{"compound": "tetragonal ordered CuIn0.5Al0.5Te2", "space_group": "I-4", "method": "PET-OMat-S (machine-learned potential)", "remark": "without LO-TO splitting", "highest optical phonon frequency at Γ [1/cm]": 286}
{"compound": "cubic Mg2NiAg", "space_group": "Fm-3m", "method": "PBEsol", "remark": "without LO-TO splitting", "highest optical phonon frequency at Γ [1/cm]": 283}
{"compound": "tetragonal ScVFe2", "space_group": "P4/mmm", "method": "PET-OMat-S (machine-learned potential)", "remark": "without LO-TO splitting", "highest optical phonon frequency at Γ [1/cm]": 363}
{"compound": "hexagonal HfNbCS", "space_group": "P-6m2", "method": "PBEsol", "remark": "without LO-TO splitting", "highest optical phonon frequency at Γ [1/cm]": 646}